DFT results

| Compound | Space group | Case | Theory | Remark | E_f [eV] |
|---|---|---|---|---|---|
| FrKAu4P2 | I-4m2 | neutral Fr vacancy, 32-atom cell, from the pure elements | r2SCAN+SOC | doubtful: it includes the strain energy of another functional's geometry | 2.64 |
| Hf3TiN4 | Cmmm | neutral N vacancy (next to 5 Hf and 1 Ti), 32-atom cell, from the pure elements | PET-OMat-S (machine-learned potential) | - | 3.44 |
| magnesium copper arsenide MgCuAs | #156 | neutral V_Cu defect (10-fold site), 54-atom cell, from the pure elements | r2SCAN+rVV10 | - | -0.52 |
| intermetallic Rh2CuAl | #123 | neutral Al_Rh defect, 32-atom cell, from the pure elements | HSE06 | doubtful: it includes the strain energy of another functional's geometry | -0.63 |